DFT results

r²SCAN+rVV10 run on La3TiO (2 1 1) (Pm-3m) finished: surface energy = 1.15 J/m²
r²SCAN+rVV10 run on Li3Ag3Sn (10-11) (P63/m) finished: work function = 3.31 eV
r2SCAN run on Hf3Zr2Si4 (P41212) finished: shear modulus = 96 GPa, Young's modulus = 237 GPa
r2SCAN run on Na2PbNiO4 (P2/m) finished: formation energy = -1.39 eV per atom
r2SCAN run on ScPt7 (Fm-3m) finished: formation energy = -0.55 eV per atom
r²SCAN+rVV10 run on Pt3Ge4IrSe4 (P1) finished: magnetic moment = 0.00 μB per atom
r²SCAN+rVV10 run on Pb5Te4Se (10-17) (R-3m) finished: surface energy = 0.40 J/m²
r2SCAN run on BaSb2O(BO3)2 (P63/m) finished: magnetic moment = 0.00 μB per atom